First-principles data

Q: What does r2SCAN give for MoRh2Co (Amm2)?
A: The average volume per atom is 13.4 Å³/atom.

Q: What does r2SCAN give for a neutral H interstitial in Ca2RhPd (Fm-3m) (32-atom cell)?
A: The maximum host-atom displacement is 0.103 Å.

Q: What does LDA give for a (0001) thin film of InSn3 (approximately 11 Å thick, with Al on the outermost In sites)?
A: The electron work function is 4.26 eV.

Task: estimate the PBEsol result for a (110) thin film of VIrCuGa (approximately 10 Å thick, with Ag on the outermost Cu sites).
Answer: average DOS within approximately ±0.2 eV of the Fermi level 0.721 states/eV per atom, spin polarization near EF -15.74 % and largest on-site spin moment 1.056 μB

Q: What does HSE06 give for a P atom occupying a S lattice site (site 2 of 3) in Cd3Zn4S3Te4 (R3m) (1 out of 9)?
A: The calculated largest gap near EF is 1.021 eV and the calculated ε(lowest unoccupied) − ε(highest occupied) is 0.000 eV.

Task: estimate the r2SCAN result for a Zn atom occupying an Al lattice site (next to 6 Al and 8 Ru) in Ru3PtAl4 (Pmmm) (1 out of 16).
Answer: substitution energy E_sub 1.79 eV

Task: estimate the r2SCAN result for the (10-11) SrCu2Se2 surface (P-3m1) (film 9.5 angstroms in thickness).
Answer: surface energy γ 0.25 J m-2

Q: What does HISS+SOC give for the (010) Ag2SiTe3 surface (Cc) (film 13.3 angstroms in thickness)?
A: The electron affinity is 4.48 eV.